r2SCAN predicts that indium diffusion by exchange with a vacancy in OsAl (Pm-3m) (on Al's site, paired with a vacancy of Al) (remark: in the lowest pair an atom of Os has filled the Al vacancy and left its own site empty) has a Q_Bader(In), lowest-energy state of 0.59 e, a magnetic moment of In in the lowest-energy state of 0 μB, a relaxation volume in the lowest-energy state of 5.2 Å³, a nearest indium-osmium separation in the lowest-energy state of 2.64 angstrom and a nearest indium-aluminum separation in the lowest-energy state of 2.90 angstrom.

r2SCAN on r2SCAN+rVV10 geometries gives an In atom (bonded to 3 Cl, and to 3 Ir of the surface) of intact adsorbed InCl3 on Ir(111), with a quarter layer of O in fcc hollows (2×2) (coverage 0.98 per nm²) (remark: partly dissociated, with a bond stretched by over 18%) a ground-state QTAIM charge of In of 1.32 e, a Q_Bader of In (final state, incl. core-hole charge) of 1.46 e and an increase in the adsorbate's Bader electron population with the core hole (an overestimate of the charge transfer) of 0.86.

r2SCAN gives the silver-indium pair (Ag_Zn–In_Zn) in wurtzite ZnO (charge 0, atom: In with 4 O at 2.03 to 2.07 Å, part of the defect) an In Bader charge q (ground state) of 1.80 e.

r2SCAN+rVV10 predicts that a lone indium (In) atom on free-standing pristine monolayer h-BN, lattice stretched 4% in both in-plane directions (where it lands) has a Bader partial charge of indium of 0.09 e, a Hirshfeld spin population of In, N↑ − N↓ of 0.76 μB, a net spin moment of 1 μB, a shortest In-N distance of 2.90 angstrom and a shortest In-B distance of 3.17 angstrom.